Calculated properties

Crystal & System & Method & Backward pull on the Cu atom 13.01 fs into the trajectory [eV/Å] & Backward pull on the Cu atom 23.59 fs into the trajectory [eV/Å] & Backward pull on the Cu atom 36.99 fs into the trajectory [eV/Å] & Backward pull on the Cu atom 49.1 fs into the trajectory [eV/Å] & Backward pull on the Cu atom 65.36 fs into the trajectory [eV/Å] & Backward pull on the Cu atom 83.3 fs into the trajectory [eV/Å] \\
\hline
initially clean Cu(111) with 4.6 O atoms added per nm² & recoil ejection of Cu from the surface, kick along the outward normal to the Cu atom, which has 9 Cu-Cu and 1 Cu-O bonds to the surface and lies 1.10 Å below the highest atom, 0.66 nm² cell at 0 K, one trajectory after a recoil of 6.947 eV & r²SCAN molecular dynamics & 1.70 & 1.11 & 1.62 & 1.82 & 1.72 & 1.60 \\